bare AlN (10-10) substrate, surface Al atom (bonded to 3 N, and to O of the adsorbate; level with the adsorbate-free surface's top heavy atom; one of 2 alike) beside reacted hexafluoroacetylacetone (enol) (split into C5H2F5O2 (on Al and N) and F (on Al)), coverage 1.08 per nm²; r²SCAN ΔSCF on r²SCAN+rVV10 geometries (remark: its lab check passed, but had no case like this; its calibration, in a metal, may not carry over; other products may be lower); BE(Al 2p3/2) relative to E$_{vac}$ of the surface prior to adsorption (single-line experimental calibration) 78.69 eV
bare m-ZrO$_2$(-111) surface, Al atom (bonded to O and 2 C, and to O of the surface) of intact adsorbed AlMe2(OiPr), coverage 0.75 per nm²; HSE06 ΔSCF on r²SCAN+rVV10 geometries (remark: its lab check passed, but had no case like this; its calibration, in a metal, may not carry over); BE(Al 2p3/2) relative to E$_{vac}$ of the surface prior to adsorption (single-line experimental calibration) 78.26 eV
hydroxylated bixbyite Y$_2$O$_3$(111) surface with 3.1 bridging OH groups per nm², Al atom (in C2H6Al; bonded to 2 C, and to 2 O of the surface) of the adsorbed product of the step O-H* + AlMe3 → O-AlMe2* + CH4, coverage 0.52 per nm²; r²SCAN ΔSCF on r²SCAN+rVV10 geometries (remark: its lab check passed, but had no case like this; its calibration, in a metal, may not carry over; the product may have lower forms); BE(Al 2p3/2) relative to E$_{vac}$ of the surface prior to adsorption (single-line experimental calibration) 76.59 eV
clean a-Al$_2$O$_3$ slab, surface Al atom (bonded to 3 O, and to Cl of the adsorbate; 0.1 Å below the adsorbate-free surface's top heavy atom) beside reacted SiH2Cl2 (split into ClH2Si (on O) and Cl (on Al)), coverage 0.90 per nm²; r²SCAN ΔSCF on r²SCAN+rVV10 geometries (remark: its lab check passed, but had no case like this; one small patch, and a learned potential made the glass; its calibration, in a metal, may not carry over; other products may be lower); BE(Al 2p3/2) relative to E$_{vac}$ of the surface prior to adsorption (single-line experimental calibration) 79.92 eV
bare Al(111), surface Al atom (bonded to 5 Al, and to C of the adsorbate; 0.4 Å above the adsorbate-free surface's top heavy atom) beside reacted Mo(CO)6 (split into C6MoO5 (on Al) and O (on Al)), coverage 0.91 per nm²; PBEsol ΔSCF on r²SCAN+rVV10 geometries (remark: its lab check passed, but had no case like this; other products may be lower); Al 2p3/2 core-level binding energy (CLBE, Fermi-level reference, aligned to one measured peak) 72.62 eV; Al 2p3/2 binding energy shift relative to the substrate peak -0.02 eV
bare m-HfO$_2$(001) surface, Al atom (in C4H10AlO; bonded to O and C, and to 2 O of the surface) of reacted AlMe2(OiPr) (split into C4H10AlO (on Hf and O) and CH3 (on Hf)), coverage 0.95 per nm²; HSE06 ΔSCF on r²SCAN+rVV10 geometries (remark: its lab check passed, but had no case like this; the surface is metastable, as it has a lower form; its calibration, in a metal, may not carry over; other products may be lower); BE(Al 2p3/2) relative to E$_{vac}$ of the surface prior to adsorption (single-line experimental calibration) 79.18 eV
OH- and H-passivated Si(100)-2×1 (one of each per dimer, OH lining one side of the row and H the other), Al atom (bonded to 3 N, and to O of the surface) of intact adsorbed Al(NMe2)3, coverage 0.85 per nm²; PBEsol ΔSCF on r²SCAN+rVV10 geometries (remark: its lab check passed, but had no case like this; the surface is metastable, as it has a lower form; its calibration, in a metal, may not carry over; at best metastable, as a reacted form is lower); BE(Al 2p3/2) relative to E$_{vac}$ of the surface prior to adsorption (single-line experimental calibration) 77.34 eV
bare GaN (10-10) substrate, Al atom (in CH3Al; bonded to C, and to 2 N and Ga of the surface) of reacted AlMe3 (split into CH3Al (on Ga and N) and 2 × CH3 (on Ga)), coverage 1.01 per nm²; r²SCAN ΔSCF on r²SCAN+rVV10 geometries (remark: its lab check passed, but had no case like this; its calibration, in a metal, may not carry over; other products may be lower); BE(Al 2p3/2) relative to E$_{vac}$ of the surface prior to adsorption (single-line experimental calibration) 79.22 eV
TiO$_2$(101) (anatase, clean surface), Al atom (bonded to 3 Cl, and to O of the surface) of intact adsorbed AlCl3, coverage 0.86 per nm²; HSE06 ΔSCF on r²SCAN+rVV10 geometries (remark: its lab check passed, but had no case like this; its calibration, in a metal, may not carry over); BE(Al 2p3/2) relative to E$_{vac}$ of the surface prior to adsorption (single-line experimental calibration) 80.20 eV
clean Cu(111) surface, Al atom (bonded to 3 O, and to Cu of the surface) of intact adsorbed Al(OMe)3, coverage 1.14 per nm²; RPBE ΔSCF on r²SCAN+rVV10 geometries (remark: its lab check passed, but had no case like this; its calibration, in a metal, may not carry over); Al 2p3/2 core-level binding energy (CLBE, Fermi-level reference, aligned to one measured peak) 72.99 eV
clean wz-ZnO(10-10) surface, Al atom (in C4H10AlO; bonded to O and C, and to 2 O of the surface) of the adsorbed product of the step AlMe2(OiPr) → AlMe(OiPr)* + Me*, coverage 0.75 per nm²; HSE06 ΔSCF on r²SCAN+rVV10 geometries (remark: its lab check passed, but had no case like this; its calibration, in a metal, may not carry over; the product may have lower forms); BE(Al 2p3/2) relative to E$_{vac}$ of the surface prior to adsorption (single-line experimental calibration) 78.85 eV
bare W(110), Al atom (in CH3Al; bonded to C, and to 4 W of the surface) of the adsorbed product of the step AlMe2* → AlMe* + Me* (earlier: AlMe3 monomer dissociates at its bond to Me), coverage 0.88 per nm²; r²SCAN ΔSCF on r²SCAN+rVV10 geometries (remark: its lab check passed, but had no case like this; its calibration, in a metal, may not carry over; the product may have lower forms); Al 2p3/2 core-level binding energy (CLBE, Fermi-level reference, aligned to one measured peak) 71.81 eV
bare TiN (100) substrate, Al atom (in CH3AlCl; bonded to C and Cl, and to N and Ti of the surface) of the adsorbed product of the step AlMe2Cl → AlMeCl* + Me*, coverage 0.86 per nm²; RPBE ΔSCF on r²SCAN+rVV10 geometries (remark: its lab check passed, but had no case like this; the program warned about the relaxation's electronic state; its calibration, in a metal, may not carry over; the product may have lower forms); Al 2p3/2 core-level binding energy (CLBE, Fermi-level reference, aligned to one measured peak) 72.95 eV
bare (10-10)-oriented β-Si$_3$N$_4$ surface, Al atom (in AlCl; bonded to Cl, and to 3 N of the surface) of reacted AlCl3 (split into AlCl (on N) and 2 × Cl (on Si)), coverage 0.76 per nm²; PBEsol ΔSCF on r²SCAN+rVV10 geometries (remark: its lab check passed, but had no case like this; its calibration, in a metal, may not carry over; other products may be lower); BE(Al 2p3/2) relative to E$_{vac}$ of the surface prior to adsorption (single-line experimental calibration) 80.06 eV
buckled-dimer Si$_{0.5}$Ge$_{0.5}$(100)p(2×2) surface without adsorbates, Al atom (bonded to 3 Cl, and to Ge of the surface) of intact adsorbed AlCl3, coverage 0.82 per nm²; PBEsol ΔSCF on r²SCAN+rVV10 geometries (remark: its lab check passed, but had no case like this; one random arrangement of the alloy; its calibration, in a metal, may not carry over); BE(Al 2p3/2) relative to E$_{vac}$ of the surface prior to adsorption (single-line experimental calibration) 79.16 eV